Calculated properties

LAK on r2SCAN geometries gives an In atom (bonded to 5 O at 2.05 to 2.18 Å) in a-InGaZnO$_4$ model prepared by cooling at 3 K/ps (quenched, defect-free, sample ID 3) (remark: such values missed their lab check, which had only other elements; a learned potential made the glass) a ¹¹⁵In NQCC (C_Q) of 146 MHz.